Task: estimate the r2SCAN result for tetragonal Ti₄NbN₅ (I4/mmm).
Answer: formation energy from the elements -1.77 eV/atom

Q: What does r²SCAN+rVV10 give for tetragonal AgGa₅S₈ (P4̄2m)?
A: The formation energy from the elements is -0.75 eV/atom.

Q: What does r2SCAN give for monoclinic La₃RhC₄ (C2/m)?
A: The formation energy from the elements is -0.41 eV/atom.

Q: What does HSE06 give for tetragonal Zr₂N₂Te (I4/mmm)?
A: The formation energy from the elements is -1.51 eV/atom.

Q: What does r2SCAN give for monoclinic HoWO₄Cl (C2/m)?
A: The formation energy from the elements is -2.85 eV/atom.

Task: estimate the r2SCAN result for tetragonal strontium stannate.
Answer: formation energy from the elements -2.48 eV/atom

Q: What does r2SCAN give for triclinic Sc₂TiO₅ (P1)?
A: The formation energy from the elements is -3.68 eV/atom.

Q: What does r2SCAN give for 6H-BaRuO3 (P63/mmc)?
A: The formation energy from the elements is -2.04 eV/atom.

Q: What does r²SCAN+rVV10 give for rhombohedral Pb₁₃TcS₁₄ (R3̄)?
A: The formation energy from the elements is -0.58 eV/atom.

Q: What does r2SCAN give for monoclinic WMo₇Re (C2/m)?
A: The formation energy from the elements is 0.02 eV/atom.

Q: What does r²SCAN+rVV10 give for Cs4ZnSe3 (P213)?
A: The formation energy from the elements is -1.26 eV/atom.

Task: estimate the r2SCAN result for orthorhombic Be₂SiS₂Br₄ (Fdd2).
Answer: formation energy from the elements -0.99 eV/atom

Task: estimate the r2SCAN result for Ba3Pt2ZnSi3 (P-62m).
Answer: formation energy from the elements -0.73 eV/atom

Task: estimate the r²SCAN+U result for tetragonal Ba₅Ho₈Mn₄O₂₁ (I4/m).
Answer: formation energy from the elements -3.32 eV/atom

Task: estimate the r2SCAN result for TiNi3Al2 (P-3m1).
Answer: formation energy from the elements -0.64 eV/atom

Task: estimate the r2SCAN result for monoclinic Rb₃Sc₃PoSe₅ (Cm).
Answer: formation energy from the elements -1.73 eV/atom